First-principles data

Q: What does rev-vdW-DF2 give for ordered Hf$_{0.5}$Zr$_{0.5}$SeTe in Cm?
A: The density of states N(E) averaged over approximately E$_F$ ± 0.4 eV is 0.254 states/eV per atom.